Simulation summary

V<sub>4</sub>Pd<sub>5</sub>Cu (space group P4/m) by r2SCAN => formation enthalpy -0.2 eV/atom
Zr<sub>2</sub>WO<sub>7</sub> (space group P1) by r²SCAN+rVV10 => magnetic moment per atom 0.0 μ_B/atom
CuNiFeKrS<sub>4</sub> (space group P-1) by r²SCAN+rVV10 (remark: the magnetic order is undecided) => magnetic moment per atom 0.1 μ_B/atom
Sb2SiTe4 (space group R-3m) by rev-vdW-DF2 => magnetic moment per atom 0.0 μ_B/atom
ZrSe<sub>4</sub> (space group P2<sub>1</sub>) by r²SCAN+rVV10 => magnetic moment per atom 0.0 μ_B/atom
Mo5P3 (space group P21/m) by r²SCAN+rVV10 => atomic volume 14 Å3/atom
CaGeO2(O2) (space group P2/c) by r2SCAN => atomic volume 14 Å3/atom
Ti<sub>4</sub>MnGaAl<sub>2</sub> (space group P4/mmm), (101) facet by r2SCAN => surface formation energy 1.9 J m-2
Co<sub>2</sub>PdTe<sub>2</sub> (space group I4/mmm) by r2SCAN => atomic volume 19 Å3/atom
Mn<sub>2</sub>CoGa (space group P4/mmm) by r2SCAN => bulk modulus K 118 GPa
Ti<sub>3</sub>Ag<sub>2</sub>Ge<sub>3</sub> (space group P2<sub>1</sub>/m) by r2SCAN => magnetic moment per atom 0.0 μ_B/atom
MgB12H9 (space group P-3m1) by r²SCANh => magnetic moment per atom 0.0 μ_B/atom
boron subarsenide (B<sub>6</sub>As) by the RPA on formation and cohesion (on r²SCAN's orbitals) => atomisation energy per atom within the random phase approximation (RPA) 5.41 eV/atom
MgAl2Se4 (space group Pm), (101) surface by r2SCAN (remark: perhaps lowered by a distortion) => surface formation energy 0.3 J m-2
Ag<sub>2</sub>CrSi (space group P4mm) by r2SCAN => magnetic moment per atom 0.0 μ_B/atom
NbCr2C2 (space group Cmcm), (130) surface by r2SCAN => surface formation energy 1.9 J m-2
TiFeIrSi (space group F-43m), (311) facet by r2SCAN => surface formation energy 2.4 J m-2
BiZr<sub>2</sub>O<sub>2</sub> (space group I4/mmm) by r2SCAN => bulk modulus K 142 GPa
Pd<sub>3</sub>Si (space group Cmcm), no spin by r2SCAN => formation enthalpy -0.6 eV/atom; vs experiment: Pd3Si (Pnma): formation enthalpy = -253 kJ/mol (298 K)
SrLa3As3 (space group R3c), no spin by r2SCAN => atomic volume 29 Å3/atom
UNb<sub>3</sub> (space group P2<sub>1</sub>/m) by r2SCAN (remark: the magnetic order is undecided) => site magnetic moment (max.) 0.24 μB, magnetic polarization J 0.03 T, spin polarization ratio at the Fermi energy (absolute value) 0.00 %, min(E<sub>non</sub>-FM) − E<sub>FM</sub> 1 meV per magnetic atom
ordered Ta<sub>0.5</sub>Nb<sub>0.5</sub>S<sub>2</sub> (space group Pmma) by r²SCAN+rVV10 => bulk modulus K 52 GPa
NiSc2O5 (space group C2/m) by r²SCAN+U => atomic volume 11 Å3/atom
Ba1 N4 Ti2 Zn1 (space group P6122) by r2SCAN => formation enthalpy -1.3 eV/atom
lithium orthoplumbate (Li<sub>4</sub>PbO<sub>4</sub>) (space group Cmcm), (110) facet by r2SCAN => ionization potential 5.4 eV
Fe<sub>3</sub>CoAl<sub>4</sub> (space group P4/mmm), (110) facet by r2SCAN => surface formation energy 2.2 J m-2
Cu<sub>4</sub>VO<sub>4</sub> (space group C2/m) by r²SCAN+U => atomic volume 12 Å3/atom
Nb<sub>4</sub>Al<sub>8</sub>C<sub>17</sub> (space group P-3), no spin by r²SCAN+rVV10 => formation enthalpy -0.2 eV/atom
LaYMgO<sub>4</sub> (space group P-3m1) by r2SCAN => magnetic moment per atom 0.0 μ_B/atom
Ba<sub>4</sub>MgScRuMoO<sub>12</sub> (space group Pmmn) by r²SCAN+U+rVV10 => formation enthalpy -2.9 eV/atom
ScCoNi<sub>3</sub>As<sub>4</sub> (space group P3m1) by r²SCAN+rVV10 => atomic volume 15 Å3/atom
Cu<sub>2</sub>CoSe<sub>3</sub> (space group I4/mmm) by r²SCAN+rVV10 => site magnetic moment (max.) 1.64 μB, magnetic polarization J 0.19 T, spin polarization ratio at the Fermi energy (absolute value) 3 %, min(E<sub>non</sub>-FM) − E<sub>FM</sub> 7 meV per magnetic atom